| compound | space group | case | method | result |
|---|---|---|---|---|
| wurtzite GaN | P63mc | Ge on Ga's site next to Mn on Ga's site, charge 0, spin 5/2, about C1 symmetry, nucleus: Ga with 4 N at 1.91 to 1.96 Å, 3.18 Å from the atom with the most spin, the higher in isotropic coupling's size of 2 such | HSE06 | C_Q(⁶⁹Ga) -9.47 MHz; asymmetry parameter η 0.20; net spin within the atom's Voronoi cell 0.007 electrons; spin-up minus spin-down s occupation in the atom's PAW sphere 0.002 electrons; p contribution to the site's PAW-sphere spin magnetisation 0.002 electrons; d contribution to the site's PAW-sphere spin magnetisation 0.002 electrons |
| β-Ga2O3 | C2/m | In on Ga's site next to Zn on Ga's site, charge 0, spin 1/2, on the Ga site with 4 O at a mean 1.84 Å and the Ga site with 6 O at a mean 2.00 Å, about Cs symmetry, nucleus: Ga with 6 O at 1.92 to 2.08 Å, 2.05 Å from the atom with the most spin, mean of 2 alike | PBEsol on HSE06 geometries | C_Q(⁶⁹Ga) 11.2 MHz; net spin within the atom's Voronoi cell -0.005 electrons |